Computed values

WC gives AlInSc2O6 in R3 (remark: doubtful: it includes the strain energy of another functional's geometry) a mixing enthalpy with respect to R32 InScO3 and R32 AlScO3 of -8.425 meV/atom.
PET-OMAD-S+D3(BJ) (machine-learned potential) predicts that a sheet of GaAlO3 in R3m (1 layer) (remark: doubtful: the reference from which the result counts may be unsound) has an energy of cleavage of 0.99 J/m2.